Calculated properties

## monoclinic Ta$_{4}$RhPt$_{3}$ intermetallic (C2/m)
r²SCAN results
second-order elastic constant C$_{11}$: 468 GPa
second-order elastic constant C$_{12}$: 193 GPa
second-order elastic constant C$_{13}$: 152 GPa
second-order elastic constant C$_{22}$: 347 GPa
second-order elastic constant C$_{23}$: 243 GPa
second-order elastic constant C$_{33}$: 394 GPa

## rhombohedral thallium lead cobalt bromide (TlPbCo$_{2}$Br$_{8}$) (R-3)
HSE results
calculated band gap: 0.00 eV

## orthorhombic ZrCoZn$_{4}$ intermetallic (Pmma)
r²SCAN results
average Bader charge of Zr: 1.48 e
average Bader charge of Co: -0.68 e
average Bader charge of Zn: -0.20 e

## cinnabar (HgS)
r²SCAN results
r2SCAN gap without SOC: 1.66 eV
experiment: band gap 2.0 eV (red form)

## rhombohedral lithium rhenium oxide (Li$_{4}$Re$_{3}$O$_{8}$) (R-3m)
r²SCAN results
number of electrons in occupied 5d states per Re atom: 4.7
centroid of the occupied Re 5d PDOS (E$_{VBM}$ = 0): -4.90 eV
number of electrons in occupied 2p states per O atom: 5.0
centroid of the occupied O 2p PDOS (E$_{VBM}$ = 0): -5.42 eV

## CsRb2F3 (Immm)
r²SCAN results
Rb quadrupolar coupling magnitude: 4.55 MHz
highest Rb NQR frequency: 2.55 MHz

## Ca4AuN2 (Cmcm)
r²SCAN results
main component V$_{zz}$ of the EFG tensor at N: 1.05 ×10²¹ V/m²
quadrupole asymmetry parameter for nitrogen: 0.04
N quadrupolar coupling magnitude: 0.520 MHz
highest N NQR frequency: 0.395 MHz

## orthorhombic YRh intermetallic (Cmcm)
r²SCAN results
electronic density of states at the Fermi level N(E$_{F}$): 0.18 per eV per atom